Computed values

antipolar orthorhombic (Pbca) ZrO2 with Y on 3.12% of the cation sites and H on 1.56% of the anion sites, stress-free, one quasi-random Zr31YO63H cell by LDA (remark: not checked against measurements) => relative energy (polar Pca2_1 phase = 0) -11.1 meV per formula unit
H–Ge(100)(2×1) with one Ge–H bond per dimer atom, F atom (in F2N; bonded to N; one of 2 alike) of reacted NF3 (split into F2N (on Ge) and F (on Ge)), coverage 0.78 per nm² by r2SCAN ΔSCF on r2SCAN+rVV10 geometries (remark: not checked against measurements; other products may be lower; less sure, as electrons probably drifted into a level that the hole pulls down) => F 1s XPS chemical shift referenced to the F atom bonded to N in the free NF3 molecule -4.45 eV, final-state relaxation contribution to the F 1s chemical shift from fluorine bonded to nitrogen in the free NF3 molecule -2.62 eV
BP (F-43m) with Si on 6.25% of the B sites (2.7×10²¹ cm⁻³), periodic array of neutral dopants, at the undoped r2SCAN lattice, no spin-orbit coupling by HSE06 on r2SCAN geometries (remark: not checked against measurements) => E_F − E_CBM of the pure host at equal electron concentration with a homogeneous compensating background charge 0.486 eV
amorphous Ga-Zn oxide (Ga:Zn = 1:5), Zn atom (bonded to 4 O; 3.90 Å from the defect) at interstitial H (charge -1; as a hydroxyl; nearest metals Zn at 2.4 Å, Zn at 2.5 Å, Zn at 2.6 Å, Zn at 2.6 Å and Zn at 2.8 Å) by HSE06 on r2SCAN geometries (remark: such values missed their lab check; a learned potential made the glass; it may ionize in a larger cell; metals trap two of the electrons, and in HSE06 such forms are almost never as stable as charge +1; includes a lasting rearrangement of the glass; the sign means little, as η is near 1) => zinc-67 quadrupolar coupling C_Q -24.9 MHz
F-terminated amorphous HfO2 (6.7 F nm⁻²), N atom (bonded to 3 Si, and to Hf of the surface) of intact adsorbed trisilylamine, coverage 0.84 per nm² by HSE06 ΔSCF on r2SCAN+rVV10 geometries (remark: not checked against measurements; one small patch, and a learned potential made the glass; the surface is metastable, as it has a lower form) => N 1s CLS relative to N coordinated to 3 Si in an isolated SiH3(NSi2H6) molecule 0.72 eV
gaseous Ge(OAc)2, name: bis(acetato)germanium by G0W0@ωB97X-D3(BJ)//ωB97X-D3(BJ) (remark: not checked against measurements) => binding energy of occupied level 15, counted from the highest, with levels of like energy grouped 24.5 eV, binding energy of occupied level 16, counted from the highest, with levels of like energy grouped 30.4 eV, binding energy of occupied level 17, counted from the highest, with levels of like energy grouped 33.6 eV
dissociation of adsorbed CH3OH into adsorbed CH2OH and H on Rh(111) with 1.9 preadsorbed Cp ligands per nm², 1.57 nm² cell by harmonic transition-state theory on optB88-vdW//rev-vdW-DF2 (remark: the same calculation in rev-vdW-DF2 missed its lab check on clean surfaces' barriers) => log10(k_f/s⁻¹) at 200 °C 5.1, log10(k_f/s⁻¹) at 300 °C 6.3, log10(k_f/s⁻¹) at 400 °C 7.1, log10(k_rev/s⁻¹) at 300 °C, per site at unit coverages 7.1
Ru [P6_3/mmc, #194], in tension along [2-1-13], other stresses relaxed by r2SCAN (remark: past the first instability in r2SCAN) => min. phonon freq. (7.5% tensile strain, small-supercell q-points, excl. Γ acoustic modes, imaginary if < 0) -3.58 THz, min. phonon freq. (10% tensile strain, small-supercell q-points, excl. Γ acoustic modes, imaginary if < 0) -4.63 THz
Ti(CH3)Cl3* dissociation to Ti(CH2)Cl3* and H* on CH3-precovered (8.8 nm⁻²), Si-terminated C54-TiSi2(111), 1.36 nm² cell by RPBE//rev-vdW-DF2 (remark: the surface itself rearranges; an adsorbed state may be short-lived; it may split as it lands; the layer rearranges into a higher form than its reference, and a lower one may exist; may include a further rebuilding of the surface; the reactant is unbound in this method, so this means little) => activation energy from the adsorbed reactant 3.83 eV
C [Fd-3m, #227], W on a lattice site, net spin 0 μB at charge -2 and 1 μB at charge -3 by DD-r2SCAN (remark: an unsure charge correction; such values missed their lab check) => vertical defect-to-conduction-band transition energy, initial charge -3 0.65 eV, photon energy of vertical emission on hole capture at charge -3, if radiative 4.94 eV
hydroxylated monoclinic ZrO2(-111), with 4.5 bridging OH per nm², surface O atom (bonded to 2 Zr; 0.4 Å below the adsorbate-free surface's top heavy atom) beside the adsorbed product of the step O-H* + (O)2Zr(C5H5)(NMe2)* → (O)3Zr(C5H5)* + HNMe2 (earlier: ZrCp(NMe2)3 binds at O-H and loses NMe2 as HNMe2, then the grafted group loses NMe2 as HNMe2 to another O-H), coverage 0.75 per nm² by r2SCAN on r2SCAN+rVV10 geometries (remark: the product may have lower forms) => ground-state Bader charge of O -1.21 e, O Bader charge (core-hole state, incl. hole charge) -0.75 e
bare Mo(110), band of the antisymmetric deformation of CH3 bonded to C (8 modes per cell) at the reacting site after the step SiH3(NiPr2) → SiH3* + NiPr2*, 1.1 nm² cell by PBEsol (remark: not checked against measurements; the product may have lower forms) => infrared intensity per cell for polarization perpendicular to the surface 21 km/mol
Ir(100) with adsorbed CH3CH2CH2CH2 by rev-vdW-DF2 => net QTAIM charge on the adsorbate -0.01 e, change in work function due to adsorption of one adsorbate per 1.19 nm² -0.66 eV, top harmonic vibrational frequency of the adsorbed species 3010 cm-1
WSi2(110)/Pca2_1-ZrO2(001)/WSi2(110) heterostructure under short-circuit boundary conditions, 8 cation planes thick, tetragonal WSi2 strained to fit the film, abrupt single-domain model, polarization counted from cubic fluorite by RPBE on r2SCAN+rVV10 geometries (remark: not checked against measurements; the electrode is strained by up to 7.2%) => out-of-plane internal field E_int in the film (positive if parallel to the polarization) 5.8 MV/cm
alpha-Al2O3 [R-3c, #167], Ga–Si complex (Ga_Al–Si_Al), charge 0, spin 1/2, about C3 symmetry, nucleus: O with 4 Al at 1.82 to 2.02 Å, 4.17 Å from the atom with the most spin, mean of 3 alike by r2SCAN on HSE06 geometries (remark: this charge is never the stable one) => site spin magnetisation (Voronoi-cell integration) 0.005 electrons
wurtzite AlN [P6_3mc, #186], S–Zr complex (S_N–Zr_Al), charge +1, spin 1/2, about Cs symmetry, nucleus: N with 4 Al at 1.96 to 1.98 Å and 1 Zr at 2.42 Å, 2.42 Å from the atom with the most spin by r2SCAN on HSE06 geometries => e²Qq/h (¹⁴N) -0.36 MHz, site spin magnetisation (Voronoi-cell integration) 0.033 electrons